Compound & Case & Method & Remark & Result \\
\hline
SiHI2 adsorbed on Si-terminated CoSi2(111) precovered with 4.0 (Cp) per nm² & 1.49 nm² cell & rev-vdW-DF2 & the layer rearranges into a higher form than its reference, and a lower one may exist & nearest surface Co distance from adsorbate Si 2.30 Å; shortest bond from adsorbate Si to surface Si 2.89 Å; max. I-Si bond length (adsorbate) 2.67 Å; length of the Si–H bond in the adsorbed state 1.49 Å \\
SiHCl2 adsorbed on the mixed cobalt/silicon-terminated (100) face of CoSi already covered with 8.5 chlorine atoms per square nanometer & 1.17 nm² of surface per periodic cell & rev-vdW-DF2 & the surface itself rearranges; the layer rearranges into a higher form than its reference, and a lower one may exist & nearest surface Co distance from adsorbate Si 2.33 Å; max. Cl-Si bond length (adsorbate) 2.12 Å; length of the Si–H bond in the adsorbed state 1.48 Å \\
SiH3(NMe2) on the adsorbate-free Co(0001) surface & adsorbed as the whole molecule, 1.19 per square nanometre & vdW-DF2 & partly dissociated, with a bond stretched by over 18%; at best metastable, as a reacted form is lower in r2SCAN+rVV10 & minimum Si-Co distance between adsorbate Si and surface Co 2.31 Å \\